HfNb4Sb4 (I4/m)
functional: r2SCAN
cell volume per atom: 22 Å^3/atom

Sc2Co3Al (P63/mmc)
functional: r2SCAN
shortest Co–Co distance: 2.39 Å
d_NN(Co–Al): 2.53 Å
d_NN(Sc–Co): 2.90 Å

Rh2CrAl (Fm-3m)
functional: r2SCAN
L* value: 81
colour parameter a*: -1
CIELAB b*: 6
metric chroma C*_ab: 6

Mg10Ag3Au3 (P-62m)
functional: r2SCAN
electron occupation of the 4d subshell per silver atom: 9.9
occupied Ag 4d band center relative to the Fermi level: -5.47 eV
electron occupation of the 5d subshell per gold atom: 9.8
occupied Au 5d band center relative to the Fermi level: -5.08 eV

C9H10HoNO9 (P-1)
functional: r2SCAN+rVV10
formation energy: -1.0 eV/atom

TbAl4 (Imma)
functional: r2SCAN
Drude plasma frequency: 3.99 eV
rms Fermi velocity ⟨v_F²⟩^(1/2): 6.70 ×10⁵ m/s
interconnect figure of merit ρλ: 22.8 ×10⁻¹⁶ Ω m²
min. plasma freq.: 3.20 eV
maximum Drude plasma frequency: 5.13 eV
ρλ along the most favorable axis: 15.0 ×10⁻¹⁶ Ω m²

LaRhZn2 (Pmmn)
functional: r2SCAN
formation energy: -0.5 eV/atom

HfTaPt4 (C2/m)
functional: r2SCAN
calculated E_gap with SO coupling: 0.00 eV

Rb3ScAs2 (Ibam)
functional: r2SCAN+rVV10
m_e*[100]: 0.40 m_0
effective mass of electrons along the crystallographic b axis: 0.48 m_0
m_e* along c: 0.50 m_0

PdAlF6 (P-1)
functional: r2SCAN
bulk modulus B: 48 GPa

MgRh5Ga4 (P4/mmm)
functional: r2SCAN
ε″ (interband, 0.5 eV): 38
ε″ (interband, 0.75 eV): 21
ε″ (interband, 1 eV): 20
ε″ (interband, 1.25 eV): 23
ε″ (interband, 1.5 eV): 21
ε″ (interband, 2 eV): 17

ErPS (Pnma)
functional: HSE06
remark: 4f levels left out
calculated smallest direct gap: 0.68 eV

Y2NiGaGe5 (Amm2)
functional: r2SCAN
d_NN(Ni–Ge): 2.28 Å
d_NN(Ni–Ga): 2.40 Å
d_NN(Ga–Ge): 2.46 Å
shortest Ge–Ge distance: 2.51 Å
d_NN(Y–Ge): 2.99 Å

CoIrZn (I4mm)
functional: r2SCAN
Co 3d projected DOS at the Fermi level (states/eV per Co atom): 0.48
Ir 5d projected DOS at the Fermi level (states/eV per Ir atom): 0.40
Zn 3d projected DOS at the Fermi level (states/eV per Zn atom): 0.014

Ti4AuC2Sb (P-6m2)
functional: r2SCAN
d_NN(Ti–C): 2.14 Å
d_NN(Ti–Au): 2.85 Å
d_NN(Ti–Sb): 2.89 Å

SrLaGaO4 (strontium lanthanum gallate) (I4mm)
functional: r2SCAN
bulk modulus B: 155 GPa